| formula | case | method | remark | initial-state contribution to the In 1s binding energy shift from the average over In atoms in the defect-free film [eV] | In 1s binding energy shift in the initial-state approximation, relative to the same atom without the defect [eV] |
|---|---|---|---|---|---|
| amorphous In-Ga oxide (In:Ga = 2:1) | In atom (bonded to 6 O; 3.15 Å from the defect) at interstitial H (charge +1; as a hydroxyl; nearest metals Ga at 2.6 Å, In at 2.7 Å, In at 2.8 Å, In at 2.8 Å and Ga at 3.1 Å) | r2SCAN meta-GGA | not checked against measurements; a learned potential made the glass; without the cell's charged background, about 0.2 eV higher per unit of positive charge; with the core hole its sign may differ | 0.31 | 0.11 |
| amorphous mixed oxide of indium, gallium and zinc in the atomic proportions 10:1:1 | In atom (with a share of the trapped electrons; neighbours O at 2.12, 2.12, 2.23 and 2.23 Å; nearest metal In at 2.88 Å; 3.61 Å from the defect) at an O vacancy (charge 0; the missing O was bonded to 3 In; nearest metals In at 2.1 Å, In at 2.2 Å, In at 2.8 Å, In at 3.6 Å and In at 3.6 Å) | r2SCAN meta-GGA | not checked against measurements; a learned potential made the glass; it may ionize in a larger cell; includes a lasting rearrangement of the glass; with the core hole its sign may differ | 0.53 | 0.68 |